Calculated properties

orthorhombic Hf2SnGeO8 [#65] was studied in MACE-MPA-0 (machine-learned potential) (remark: without LO-TO splitting), where its highest optical phonon frequency at Γ equals 750 cm^-1.